Computed values

Task: estimate the r²SCAN result for LiSrPrTeO6 in Cm (remark: 4f moments left out).
Answer: net moment 0.00 μB per atom

Task: estimate the r²SCAN result for ZrFeGe2 in Cmce.
Answer: net moment 0.00 μB per atom

Q: What does r²SCAN give for Ca3SO6 in R-3?
A: The net moment is 0.00 μB per atom.

Q: What does r2SCAN0 give for Ba7PdAl16O32 in P1 (remark: the magnetic order is undecided)?
A: The net moment is 0.04 μB per atom.